Simulation summary

Compound; Symmetry; Theory; Remark; DD-r²SCANH direct–fundamental gap difference Eg,dir − Eg [eV]
silver pertechnetate (AgTcO4); Pmn2_1; DD-r2SCANH with spin-orbit coupling; -; 0.31
Li2TaVO6; R3; DD-r2SCANH with spin-orbit coupling; -; 0.13
NdTiNbO6; P21/c; DD-r2SCANH; 4f levels left out; 0.01
Ta2O3Cl4; Pnma; DD-r2SCANH with spin-orbit coupling; -; 0.06
Ta(TeO3)2Cl; R-3m; DD-r2SCANH with spin-orbit coupling; -; 0.00
ThPtSn; F-43m; DD-r2SCANH with spin-orbit coupling; -; 0.09
CsScSn2O6; C2/m; DD-r2SCANH with spin-orbit coupling; -; 0.00
Sr2HfSnO6; R-3; DD-r2SCANH with spin-orbit coupling; -; 0.09
MgF6; I4/mmm; DD-r2SCANH; -; 0.59
3C-gallium phosphide; -; DD-r2SCANH with spin-orbit coupling; -; 0.58
RbSrBiO3; P3; DD-r2SCANH with spin-orbit coupling; -; 0.24
KCuS; P63/mmc; DD-r2SCANH with spin-orbit coupling; -; 0.00